DFT results

| formula | symmetry | method | G-modulus [GPa] | elastic modulus [GPa] | lateral contraction ratio ν | volumetric mass density [g/cc] | B [GPa] | elastic anisotropy (universal index) |
|---|---|---|---|---|---|---|---|---|
| tetragonal MgCdGe₂P₄ | I4̄ | r²SCAN | 37.0 | 94.9 | 0.28 | 3.79 | 72.6 | 0.74 |
| Ba2Rh2Sn2N | C2/m | r²SCAN | 21.6 | 56.8 | 0.32 | 6.77 | 48.9 | 0.62 |